DFT results

Within r²SCAN+rVV10, wurtzite GaN containing 16.7 at.% lutetium relative to total cations ((0001) growth plane, +3% biaxial strain, disorder represented by a single quasi-random Ga40Lu8N48 supercell) is found to have a mean BEC of Ga perpendicular to c of 2.72 e, a mean BEC of Ga along c of 2.80 e, a mean BEC of Lu perpendicular to c of 2.80 e, a mean BEC of Lu along c of 3.40 e, a mean BEC of N perpendicular to c of -2.73 e and a mean BEC of N along c of -2.90 e.